Computed values

According to r2SCAN meta-GGA, Ta3Re2C3 [I4/mmm] has a shear modulus of 212 GPa and a Young's modulus of 529 GPa. At the r2SCAN meta-GGA level, Ta2Fe3Co [P63/mmc] shows a shear modulus of 89 GPa and a Young's modulus of 230 GPa. At the r2SCAN+rVV10 level, AuIn2Bi [P-3m1] shows a shear modulus of 19.7 GPa and a Young's modulus of 53.9 GPa. According to r2SCAN meta-GGA, YBO3 [Pnma] has a shear modulus of 55 GPa and a Young's modulus of 145 GPa.